Within SevenNet-l3i5 (machine-learned potential), a neutral S vacancy (site 2 of 5) in TiSn3S5Se3 (space group P1) (24-atom cell, from the pure elements) (remark: doubtful: it includes the strain energy of another functional's geometry) is found to have a formation enthalpy of 0.94 eV.
Within PET-MAD-S 1.6 (machine-learned potential), a neutral missing Zr atom (v$_{Zr}$) (site 1 of 2) in WTaZr$_2$C$_4$ (space group P2/m, monoclinic) (32-atom cell, from the pure elements) is found to have a formation enthalpy of 5.26 eV.
A neutral Si vacancy (site 3 of 5) in SiGe (space group Imm2) (32-atom cell, Si-rich) was studied in LDA, where its formation enthalpy equals 2.99 eV.
Within r²SCAN, a neutral Ir-on-Rh antisite (next to 2 Fe, 8 Ir and 2 Rh) in Fe2Ir5Rh5 (space group P-1) (36-atom cell, from the pure elements) (remark: not the ground state; doubtful: it includes the strain energy of another functional's geometry) is found to have a formation enthalpy of 0.12 eV.
A neutral missing Zr atom (v$_{Zr}$) in Ga$_9$Zr$_2$Y (space group P4/mmm, tetragonal) (24-atom cell, from the pure elements) was studied in HSE (remark: doubtful: it includes the strain energy of another functional's geometry), where its formation enthalpy equals 2.16 eV.
Neutral Cu on the Co site (Cu$_{Co}$) in AlCuCo (space group P2$_1$/m, monoclinic) (24-atom cell, from the pure elements) was studied in AM05 (remark: doubtful: it includes the strain energy of another functional's geometry), where its formation enthalpy equals -0.19 eV.
Within r²SCAN, a neutral missing C atom (v$_{C}$) in rocksalt tantalum carbide (space group Fm-3m, cubic) (32-atom cell, C-rich) (remark: doubtful) is found to have a formation enthalpy of 0.83 eV.
Within r²SCAN, a neutral missing O atom (v$_{O}$) (site 4 of 4) in ordered Mg$_2$Sn$_{0.5}$Si$_{0.5}$O$_4$ (space group P3m1, trigonal) (42-atom cell, from the pure elements) is found to have a formation enthalpy of 3.50 eV.
A neutral missing vanadium atom (Va$_{V}$) (next to 3 C and 3 N) in V$_2$Nb$_3$C$_2$N$_3$ (space group P3m1, trigonal) (40-atom cell, from the pure elements) was studied in PET-OMAD-S (machine-learned potential), where its formation enthalpy equals 5.24 eV.
The neutral Li interstitial (Li$_{i}$) in AgKRbP (space group P2$_1$/m, monoclinic) (32-atom cell, from the pure elements) was studied in TM (remark: doubtful: it includes the strain energy of another functional's geometry), where its formation enthalpy equals 1.29 eV.
Within r²SCAN, the neutral H interstitial (H$_{i}$) in silicon (space group P222$_1$, orthorhombic) (72-atom cell, from the pure elements) is found to have a formation enthalpy of 1.45 eV.
Within HSE, a neutral missing Te atom (v$_{Te}$) (site 3 of 4) in HgCd$_5$Te$_6$ (space group R3, rhombohedral) (24-atom cell, from the pure elements) (remark: doubtful: it includes the strain energy of another functional's geometry) is found to have a formation enthalpy of 2.36 eV.
Neutral interstitial As (As$_{i}$) in Al$_3$Ga$_2$InAs$_6$ (space group Pmm2, orthorhombic) (24-atom cell, from the pure elements) was studied in SOGGA, where its formation enthalpy equals 2.58 eV.
A neutral missing Pt atom (v$_{Pt}$) (site 2 of 2) in Ni$_{12}$Pt$_2$Si$_7$ (space group P-6, hexagonal) (42-atom cell, from the pure elements) was studied in TM (remark: doubtful: it includes the strain energy of another functional's geometry), where its formation enthalpy equals 1.75 eV.
A neutral missing Si atom (v$_{Si}$) (site 2 of 2) in NiZr$_2$Si$_3$ (space group Fmmm, orthorhombic) (24-atom cell, from the pure elements) was studied in PET-OMat-S (machine-learned potential), where its formation enthalpy equals 1.56 eV.
Within BEEF-vdW, a neutral missing Rb atom (v$_{Rb}$) in ordered Rb$_{0.5}$K$_{1.5}$NaAs (space group P3m1, trigonal) (32-atom cell, from the pure elements) (remark: doubtful: it includes the strain energy of another functional's geometry) is found to have a formation enthalpy of 0.59 eV.
Neutral Mn on the Al site (Mn$_{Al}$) (11-fold site) in Al$_4$Pt$_2$Mn (space group R-3m, rhombohedral) (28-atom cell, from the pure elements) was studied in MS-PBEl (remark: doubtful: it includes the strain energy of another functional's geometry), where its formation enthalpy equals 0.72 eV.
A neutral missing Ge atom (v$_{Ge}$) (site 2 of 8) in ordered Ge$_{0.8}$Si$_{0.2}$ (space group Cm, monoclinic) (50-atom cell, Ge-rich) was studied in MACE-MPA-0 (machine-learned potential), where its formation enthalpy equals 1.92 eV.
Within PBEsol+D3(BJ), neutral interstitial Ag (Ag$_{i}$) in Ag$_2$NaSbBr$_6$ (space group R3, rhombohedral) (30-atom cell, from the pure elements) (remark: doubtful: it includes the strain energy of another functional's geometry) is found to have a formation enthalpy of 1.66 eV.
Neutral interstitial As (As$_{i}$) in AuSrAs (space group P-6m2, hexagonal) (36-atom cell, from the pure elements) was studied in GGA-PBEsol, where its formation enthalpy equals 1.35 eV.
Neutral Hf on the Te site (Hf$_{Te}$) (site 5 of 5) in a sheet of hafnium pentatelluride (30-atom cell, Hf-rich) was studied in PET-OMAD-S (machine-learned potential) (remark: doubtful: a label or description may not fit the structure that was computed), where its formation enthalpy equals -0.40 eV.
A neutral Cu vacancy (site 3 of 3) in PtCu5Zn6 (space group Immm) (36-atom cell, from the pure elements) was studied in HSE (remark: doubtful: it includes the strain energy of another functional's geometry), where its formation enthalpy equals 0.56 eV.
A neutral N vacancy in Zr4GaSnN2 (space group P-6m2) (32-atom cell, from the pure elements) was studied in mBEEF (remark: doubtful: it includes the strain energy of another functional's geometry), where its formation enthalpy equals 4.22 eV.
Within GGA-PBEsol, a neutral Hf vacancy (site 1 of 3) in Hf5Ti2C7 (space group C2/m) (42-atom cell, from the pure elements) is found to have a formation enthalpy of 9.62 eV.